Computed values

r²SCAN run on a-In–Ga–Zn–O with cation ratio In:Ga:Zn = 5:1:6, O atom (bonded to 3 In and 1 Zn at 2.11 to 2.19 Å), defect-free quenched configuration #5 (remark: such values missed their lab check; a learned potential made the glass; the sign means little, as η is near 1) finished: quadrupole coupling C_Q of ¹⁷O = 2.18 MHz, field-gradient asymmetry η = 0.98